{"compound": "gas-phase ion-pair formation e⁻ + SiI(NMe2)3 → Si(NMe2)3⁺ + I⁻ + e⁻", "method": "r²SCAN-D4//ωB97X-D3(BJ)", "remark": "not checked against measurements", "thermochemical threshold energy at 0 K [eV]": 5.45}
{"compound": "electron-impact ion-pair formation from gas-phase MoO₂Cl(OH) giving MoO₂(OH)⁺ and Cl⁻", "method": "r²SCAN-D4//ωB97X-D3(BJ)", "remark": "not checked against measurements", "thermochemical threshold energy at 0 K [eV]": 9.74}